Computed values

When Ba2CeBe2P4 (C2/m) is calculated with r2SCAN, the Be–P nearest-neighbor distance is 2.23 Å, the Ce–P nearest-neighbor distance is 2.80 Å and the Ba–P nearest-neighbor distance is 3.21 Å.